DFT results

With LDA, we obtain for WAl8 intermetallic in I4/mmm (-1% biaxial strain in the (001) plane) a near-Fermi-level density of states (DOS, window half-width ≈ 0.2 eV) of 0.488 states/eV per atom, an E_strain of 1.775 meV/atom and an average in-plane stress (tensile positive) of -1.877 GPa.

Calculations on C6H5NO2 in P-1 (at 1 GPa) with r2SCAN+D3(BJ) (remark: doubtful: two programs disagree under rVV10) yield a calculated E_gap of 3.43 eV.